Simulation summary

| Compound | Space group | Case | Method | Remark | Result |
|---|---|---|---|---|---|
| tetragonal Hf$_{2}$TaRu | No. 123 | - | r²SCAN+SOC | - | electronic density of states near the Fermi level (within about 0.2 eV) 0.856 states/eV per atom; average band velocity magnitude at E$_{F}$ 4.315 10⁵ m/s |
| SrCu3Si2 | P63/mmc | (10-10) surface, 7.0 Å film | r2SCAN | - | theoretical band-gap energy 0.00 eV |
| tetragonal IrCo$_{2}$Ni | No. 119 | neutral v$_{Co}$ defect (site 1 of 2), 32-atom cell | r2SCAN | - | electronic density of states near the Fermi level (within about 0.4 eV) 0.810 states/eV per atom; spin polarisation near the Fermi level -44.02 %; total magnetization of the cell 43.32 μB; largest on-site spin moment 2.145 μB |
| orthorhombic KAgCO$_{3}$ | No. 54 | - | PBEsol | - | incompressibility 37 GPa |
| rhombohedral Be$_{3}$CdZn$_{3}$S$_{7}$ | No. 160 | neutral Li$_{i}$ defect, 42-atom cell | PBEsol | doubtful | total magnetization of the cell 0.245 μB; largest on-site spin moment 0.015 μB |
| hexagonal CaVGe$_{3}$ | No. 194 | (10-10) slab, 15.9 Å film | HISS | doubtful: it includes the strain energy of another functional's geometry | specific surface energy 0.91 J m-2 |
| monoclinic Ag$_{2}$Cu$_{3}$In | No. 8 | (0 1 0) slab, 7.6 Å film | LDA | doubtful: it includes the strain energy of another functional's geometry | specific surface energy 1.34 J m-2 |
| tetragonal Ca$_{4}$YSe$_{5}$ | No. 87 | - | HSE06 | - | theoretical band-gap energy 0.00 eV |
| tetragonal Ta$_{4}$CuGa | No. 97 | Mn$_{Cu}$ defect, 1 in 4 | r²SCAN+rVV10 | - | electronic density of states near the Fermi level (within about 0.4 eV) 0.715 states/eV per atom |
| TaRh | Pmma | - | SevenNet-0 (machine-learned potential) | - | wavenumber of the lowest-lying optical phonon at the Brillouin zone centre (negative if imaginary) 28.93 cm⁻¹ |
| orthorhombic Pb$_{5}$SnSe$_{6}$ | No. 38 | freestanding sheet, 1 layer | r²SCAN+rVV10 | doubtful | ionization energy 4.41 eV |
| tetragonal HgCoC$_{4}$N$_{4}$Se$_{4}$ | No. 82 | - | r2SCAN | - | theoretical widest DOS gap near the Fermi level E$_{F}$ 1.817 eV; theoretical E$_{gap}$ (HOMO-LUMO) 1.817 eV |
| Cu3Ge | Pm-3m | (311) surface, 11.0 Å film | HISS | - | electronic density of states near the Fermi level (within about 0.2 eV) 0.268 states/eV per atom |
| rhombohedral InBiSe$_{2}$ | No. 166 | (10-10) slab, 11.0 Å film | optB86b-vdW | - | ionization energy 4.57 eV |
| Zn3Sb2 | P-1 | S substituting for Sb (site 2 of 2), 1 in 12 | HSE06 | doubtful: it includes the strain energy of another functional's geometry | energy of substitution -0.11 eV |
| tetragonal Ru$_{2}$NiGeSi$_{2}$ | No. 123 | - | MACE-MPA-0 (machine-learned potential) | - | formation energy per atom -0.41 eV atom⁻¹ |
| 4Hb-TaS$_{2}$ | No. 194 | Rh$_{Ta}$ defect (site 1 of 2), 1 in 12 | r²SCAN+D3(BJ) | - | energy of substitution 1.90 eV |
| orthorhombic Sc$_{2}$In$_{3}$AlN$_{6}$ | No. 25 | C$_{N}$ defect (site 4 of 6), 1 in 12 | HSE06 | doubtful: the run may have ended in a false, metastable or unconverged electronic or spin state | energy of substitution 3.95 eV |
| monoclinic CaLa$_{2}$Ni$_{4}$Ga$_{2}$ | No. 12 | (1 1 0) slab, 7.6 Å film | MS-B86bl | - | electronic density of states near the Fermi level (within about 0.2 eV) 0.615 states/eV per atom |
| triclinic Y$_{6}$Ge$_{2}$SbSe$_{3}$ | No. 2 | - | rMS-RPBEl | - | electronic density of states near the Fermi level (within about 0.4 eV) 0.211 states/eV per atom |
| cubic Ra$_{2}$LuSbO$_{6}$ | No. 225 | neutral O$_{i}$ defect, 30-atom cell, from the pure elements | HSE06 | doubtful: it includes the strain energy of another functional's geometry | defect formation enthalpy ΔH$_{f}$ 4.65 eV |
| scheelite-type LuPO$_{4}$ | - | Mg$_{Lu}$ defect, 1 in 4 | r²SCAN+D3(BJ)-ATM | - | total magnetization of the cell 1 μB; largest on-site spin moment 0.090 μB |
| tetragonal Sc$_{2}$Cu$_{2}$Bi | No. 127 | (1 0 1) slab, 10.0 Å film | HISS | - | electronic density of states near the Fermi level (within about 0.2 eV) 0.319 states/eV per atom |
| trigonal MnFe$_{2}$Co$_{4}$Pd$_{2}$ | No. 156 | Ni$_{Pd}$ defect (site 2 of 2), 12.5% Ni | PBEsol | doubtful | electronic density of states near the Fermi level (within about 0.4 eV) 1.234 states/eV per atom; spin polarisation near the Fermi level -35.06 %; total magnetization of the cell 43.41 μB; largest on-site spin moment 2.676 μB |